Computed values

[HSE06 on r2SCAN geometries] amorphous InGaZnO4 of low density (4.75 g/cm³), In atom (with a share of the trapped electrons; neighbours O at 2.12, 2.13, 2.25, 2.28 and 2.37 Å; nearest metal In at 2.80 Å; 2.38 Å from the defect) at an O vacancy holding one H (charge -1; as H on metal; the missing O was bonded to 2 In and 1 Zn; nearest metals In at 1.4 Å, In at 2.4 Å, Zn at 2.6 Å, Ga at 3.1 Å and In at 3.7 Å) (remark: such values missed their lab check, which had only other elements; a learned potential made the glass; metals trap two of the electrons, and in HSE06 such forms are almost never as stable as charge +1): indium-115 quadrupolar coupling C_Q = 225 MHz, η_Q = 0.59
[LAK on r2SCAN geometries] amorphous gallium-zinc oxide (1:1 Ga:Zn), O atom (bonded to 3 Ga; 3.50 Å from the defect) at interstitial H (charge -1; as a hydroxyl; nearest metals Zn at 2.5 Å, Ga at 2.6 Å, Zn at 2.6 Å, Zn at 2.6 Å and Zn at 2.6 Å) (remark: such values missed their lab check; a learned potential made the glass; it may ionize in a larger cell; metals trap two of the electrons, and in HSE06 such forms are almost never as stable as charge +1; includes a lasting rearrangement of the glass): NQCC C_Q for ¹⁷O = 5.39 MHz
[GGA-PBEsol] germanium at the coincidence-lattice interface between the (111) face of Cu and the (0001) face of Ru, 1 solute per 0.72 nm², 13:12 surface unit cell match, twist angle 16.1°, Ru strain -2.7% and -2.7% (remark: the same calculation in r2SCAN missed its lab check; an idealized interface, with no sites tried inside the Ru; the conductor would break within itself first): free-surface minus interface segregation energy per solute atom (Rice-Wang, negative = embrittling), with the solute on the Ru fracture surface = -0.40 eV
[r2SCAN+rVV10] orthorhombic (Pca2_1) ZrO2(001) ferroelectric capacitor with Ti-terminated TiN(111) electrodes at zero bias, 6 cation layers, rock-salt TiN strained to match the film, abrupt interfaces, single domain, polarization referenced to cubic fluorite (remark: not checked against measurements): minor principal strain imposed on the electrode to fit the film (positive in tension) = 1.7 %, major principal strain imposed on the electrode to fit the film (positive in tension) = 1.9 %
[DD-r2SCAN] β-trisilicon tetranitride, Si on the N site (Si(N)), 3-coordinate N site, mean N–Si bond length 1.73 Å, spin-only moments 1 μB (charge 0) and 0 μB (charge -1), charge -1 in a higher-lying local minimum (remark: one charge is never the lowest (negative U); such values missed their lab check): vertical emission energy for radiative electron capture at charge state 0 = 1.35 eV, vertical photoionization energy for electron emission from charge state -1 = 2.83 eV, vertical transition energy for radiative hole capture, initial charge state -1 = 4.12 eV, vertical absorption energy for exciting a valence band electron to the defect at charge 0 = 5.60 eV
[RPBE on rescaled rev-vdW-DF2 geometries] substitutional Pt at the Ni site 3.8 Å below the Si-terminated NiSi2(111) surface (remark: the same calculation in rev-vdW-DF2 missed its lab check on pure metals): substitution energy ΔE_sub (Pt source: solid Pt, Ni sink: bulk ferromagnetic Ni) = -0.13 eV
[transition-state theory with Eckart tunneling on CCSD(T)//ωB97X-D3(BJ)] bimolecular gas-phase abstraction step OH + Al(CH3)3 → H2O + Al(CH2)(CH3)2 (remark: this method's rates of abstraction were about tenfold off measurements; in ωB97M-V at 300 °C it's limited by collisions, so only an upper bound; overstated, as the saddle lies below the reactants; the pair may be trapped as a complex): log10 rate constant (cm3 molecule-1 s-1, 100 °C, high-P limit) = -9.2, log10 rate constant (cm3 molecule-1 s-1, 200 °C, high-P limit) = -9.2, log10 rate constant (cm3 molecule-1 s-1, 300 °C, high-P limit) = -9.1, log10 rate constant (cm3 molecule-1 s-1, 400 °C, high-P limit) = -9.1
[one-shot HSE06 on r2SCAN+rVV10 orbitals and geometries] unsupported (-111) nanosheet comprising 3 cationic layers of m-ZrO2 (P21/c), each face losing 4 O per 44 Å² and gaining 2 F for every O lost (remark: not checked against measurements; the k-mesh can miss a band edge): average ionization potential of the two surfaces = 10.66 eV, E_vac − E_CBM averaged over both faces = 4.67 eV, calculated VBM–CBM gap (counting any surface states) = 6.0 eV
[ωB97M-V/SMD//B3LYP-D4] aqueous cleavage of the Si-Si bond of Si(OH)-Si at a corner of a ten-atom cage cut from silicon and capped with H, as on a (111) face (a cluster model of silicon) by F⁻, 3 additional explicit H₂O, etchant at 1 mol L⁻¹, associative reaction path (remark: this method missed its lab check; the change with temperature is unreliable): Gibbs energy of activation at 80 °C taken as the largest increase from the reactants or any preceding minimum = 75.4 kJ mol⁻¹, per-bond log10 TST rate (rate in s⁻¹) for 1 M etchant at T = 80 °C = 1.7
[ωB97M-V//ωB97X-D3(BJ)] gas-phase EI fragmentation pathway CH2FO + e⁻ → HCOF + H⁺ + 2e⁻, parent molecule: fluoromethoxy radical (remark: not checked against measurements): thermochemical reaction threshold ΔE(0 K) = 13.91 eV
[transition-state theory on r2SCAN+rVV10] clean W(110) surface, reaction Hf(NEtMe)4 → C12H31HfN4* + H* (by C-H scission; Hf(NEtMe)4 = tetrakis(ethylmethylamido)hafnium) at a full inhibitor layer of bis(dimethylamino)dimethylsilane (bound by SiMe2(NMe2)2 → SiC4H12N* + C2H6N*; 1.3 per nm²), less one molecule per cell,, 1.48 nm² surface unit cell, gas-phase pressure of 10 Pa (remark: not checked against measurements; with estimated vibrations): log10 of the net rate per site in s⁻¹ at 150 °C, ignoring competing reactions = 4.1, log10 of the net rate per site in s⁻¹ at 250 °C, ignoring competing reactions = 4.1, log10 of the net rate per site in s⁻¹ at 350 °C, ignoring competing reactions = 4.0
[HSE06 on r2SCAN geometries] amorphous In-Ga-Zn oxide (In:Ga:Zn = 1:3:6), Zn atom (bonded to 4 O at 1.90 to 2.08 Å), defect-free, quenched sample 3 (remark: such values missed their lab check; a learned potential made the glass): ⁶⁷Zn quadrupolar coupling constant C_Q = -17.0 MHz